| Formula | System | Functional | Remark | Result |
|---|---|---|---|---|
| amorphous HfO2 with 6.7 OH per 100 Å² of surface | reaction O-H* + Hf(NMe2)4 → O-Hf(NMe2)3* + HNMe2 (Hf(NMe2)4 = tetrakis(dimethylamido)hafnium) at a full inhibitor layer of hexanethiol (bound by HexSH + OH* → C6H13S* + H2O; 4.2 per nm²), surface cell area 1.19 nm², p = 10 Pa | transition-state theory on ωB97M-V//r2SCAN+rVV10 | not checked against measurements; a higher saddle may lie on the way; from a constrained structure, not a true saddle; one patch of a glass that a learned potential made; the top may be a constrained point on the way into the layer; with estimated vibrations | log10 of the net rate per site in s⁻¹, ignoring competing reactions (150 °C) -28.0; log10 of the net rate per site in s⁻¹, ignoring competing reactions (250 °C) -24.2; log10 of the net rate per site in s⁻¹, ignoring competing reactions (350 °C) -21.6 |
| amorphous SiO2 with 4.1 OH per 100 Å² of surface | reaction [C2H3O2]* + Mo(C6H6)2 → [C2H3O2]Mo(C6H6)* + C6H6 at a full inhibitor layer of acetic acid (bound by AcOH + OH* → C2H3O2* + H2O; 3.4 per nm²), less one molecule per cell,, surface cell area 1.45 nm², p = 10 Pa | transition-state theory on HSE06-D3(BJ)//r2SCAN+rVV10 | not checked against measurements; a structure isn't fully relaxed; from a constrained structure, not a true saddle; one patch of a glass that a learned potential made; the slab has a lower form; with estimated vibrations | log10 of the net rate per site in s⁻¹, ignoring competing reactions (150 °C) -17.4; log10 of the net rate per site in s⁻¹, ignoring competing reactions (250 °C) -14.2; log10 of the net rate per site in s⁻¹, ignoring competing reactions (350 °C) -12.0 |
| clean (110) surface of tungsten | reaction [C2H5S]* + Hf(NMe2)4 → NMe2* + [C2H5S]Hf(NMe2)3 (Hf(NMe2)4 = tetrakis(dimethylamido)hafnium) at a full inhibitor layer of ethanethiol (bound by EtSH → C2H5S* + ½ H2; 6.1 per nm²), less one molecule per cell,, surface cell area 1.48 nm², p = 10 Pa | transition-state theory on rev-vdW-DF2//r2SCAN+rVV10 | not checked against measurements; from a constrained structure, not a true saddle; the final products' energy is unknown; with estimated vibrations | log10 of the net rate per site in s⁻¹, ignoring competing reactions (150 °C) -24.4; log10 of the net rate per site in s⁻¹, ignoring competing reactions (250 °C) -21.0; log10 of the net rate per site in s⁻¹, ignoring competing reactions (350 °C) -18.7 |
| clean (111) surface of copper | reaction Hf(NEtMe)4 → C12H31HfN4* + H* (by C-H scission; Hf(NEtMe)4 = tetrakis(ethylmethylamido)hafnium) at a full inhibitor layer of 3-hexyne (bound by hexyne → C6H9* + ½ H2; 2.7 per nm²), less one molecule per cell,, surface cell area 1.48 nm², p = 10 Pa | transition-state theory on optB88-vdW//r2SCAN+rVV10 | not checked against measurements; a product has no bond to the surface, and might desorb; assumes that the H is carried off; the inhibitors move aside, over an unknown barrier; with estimated vibrations | log10 of the net rate per site in s⁻¹, ignoring competing reactions (150 °C) -3.7; log10 of the net rate per site in s⁻¹, ignoring competing reactions (250 °C) -3.8; log10 of the net rate per site in s⁻¹, ignoring competing reactions (350 °C) -3.9 |
| bare Mo(110) | reaction Ru(tmm)(CO)3 → C7H5O3Ru* + H* (by C-H scission; Ru(tmm)(CO)3 = tricarbonyl(trimethylenemethane)ruthenium) at a full inhibitor layer of (dimethylamino)trimethylsilane (bound by SiMe3(NMe2) → SiC5H14N* + ½ H2; 2.0 per nm²), 1.54 nm² cell, gas at 10 Pa | transition-state theory on optB88-vdW//r2SCAN+rVV10 | not checked against measurements; from a constrained structure, not a true saddle; its electronic state is in doubt; the top may be a constrained point on the way into the layer; with estimated vibrations | log10 of the net rate per site in s⁻¹, ignoring competing reactions (150 °C) -5.5; log10 of the net rate per site in s⁻¹, ignoring competing reactions (250 °C) -4.8; log10 of the net rate per site in s⁻¹, ignoring competing reactions (350 °C) -4.2 |
| amorphous Si3N4 surface with 4.3 NH2 nm⁻² and 4.3 NH nm⁻² | reaction N-H* + HfCl4 → N-HfCl3* + HCl at a full inhibitor layer of HCOOH (bound by HCOOH + NH2* → CHO2* + NH3; 4.3 per nm²), surface cell area 1.16 nm², p = 10 Pa | transition-state theory on ωB97M-V//r2SCAN+rVV10 | not checked against measurements; its edge-sharing tetrahedra may be unusually reactive; one patch of a glass that a learned potential made; the slab has a lower form; with estimated vibrations | log10 of the net rate per site in s⁻¹, ignoring competing reactions (150 °C) -10.7; log10 of the net rate per site in s⁻¹, ignoring competing reactions (250 °C) -6.1; log10 of the net rate per site in s⁻¹, ignoring competing reactions (350 °C) -3.1 |
| clean (100) surface of TiN | reaction benzotriazole → C6H5N3* (with its ring open), surface cell area 1.16 nm², p = 10 Pa | transition-state theory on rev-vdW-DF2//r2SCAN+rVV10 | this method missed its lab check on sticking probabilities; the product can fall back, so it assumes a further step that takes 1 s | log10 of the net rate per site in s⁻¹, ignoring competing reactions (150 °C) 4.3; log10 of the net rate per site in s⁻¹, ignoring competing reactions (250 °C) 2.1; log10 of the net rate per site in s⁻¹, ignoring competing reactions (350 °C) -0.4; log10 of the net rate per site in s⁻¹, ignoring competing reactions (450 °C) -2.3 |
| amorphous Al2O3 with 7.2 OH per nm² | reaction Mo(CO)6 → Mo(CO)5* + CO at a full inhibitor layer of butylphosphonic acid (bound by BuPO3H2 + OH* → PC4H10O3* + H2O; 5.4 per nm²), 1.11 nm² cell, gas at 10 Pa | transition-state theory on rev-vdW-DF2//r2SCAN+rVV10 | not checked against measurements; a structure isn't fully relaxed; from a constrained structure, not a true saddle; one patch of a glass that a learned potential made; the final products' energy is unknown; the reference layer relaxed to a lower form; the slab has a lower form; with estimated vibrations | log10 of the net rate per site in s⁻¹, ignoring competing reactions (150 °C) -144.6; log10 of the net rate per site in s⁻¹, ignoring competing reactions (250 °C) -117.0; log10 of the net rate per site in s⁻¹, ignoring competing reactions (350 °C) -98.3 |
| NH2/NH3-terminated AlN(0001), with NH2 on 3/4 and NH3 on 1/4 of the topmost Al atoms | reaction N-H* + HfCp2Cl2 → N-Hf(C5H5)Cl2* + CpH (with that N pulled off the surface, so that the unit has no bond to the surface; HfCp2Cl2 = dichlorobis(cyclopentadienyl)hafnium), surface cell area 1.00 nm², p = 10 Pa | transition-state theory on r2SCAN+rVV10 | this method missed its lab check on sticking probabilities; a higher saddle may lie on the way; a lower path may exist; a product has no bond to the surface, and might desorb; the polar slab has an unscreened field; with estimated vibrations | log10 of the net rate per site in s⁻¹, ignoring competing reactions (150 °C) -28.4; log10 of the net rate per site in s⁻¹, ignoring competing reactions (250 °C) -23.2; log10 of the net rate per site in s⁻¹, ignoring competing reactions (350 °C) -19.7; log10 of the net rate per site in s⁻¹, ignoring competing reactions (450 °C) -17.1 |
| Si(100)-(2×1), with one H on each dimer atom | reaction Mo(C6H6)2 → Mo(C6H6)* + C6H6, 1.18 nm² cell, gas at 10 Pa | transition-state theory on optB88-vdW//r2SCAN+rVV10 | r2SCAN+rVV10 missed its lab check on sticking probabilities; a lower path may exist; a structure isn't fully relaxed; other bonds change too; the saddle covers only part of the step | log10 of the net rate per site in s⁻¹, ignoring competing reactions (150 °C) -9.5; log10 of the net rate per site in s⁻¹, ignoring competing reactions (250 °C) -7.5; log10 of the net rate per site in s⁻¹, ignoring competing reactions (350 °C) -6.2; log10 of the net rate per site in s⁻¹, ignoring competing reactions (450 °C) -5.2 |
| clean (0001) surface of ruthenium | reaction WF6 → WF5* + F*, surface cell area 1.01 nm², p = 10 Pa | transition-state theory on rev-vdW-DF2//r2SCAN+rVV10 | this method missed its lab check on sticking probabilities; a higher saddle may lie on the way; the product can fall back, so it assumes a further step that takes 1 s | log10 of the net rate per site in s⁻¹, ignoring competing reactions (150 °C) -2.6; log10 of the net rate per site in s⁻¹, ignoring competing reactions (250 °C) -4.5; log10 of the net rate per site in s⁻¹, ignoring competing reactions (350 °C) -5.8; log10 of the net rate per site in s⁻¹, ignoring competing reactions (450 °C) -6.7 |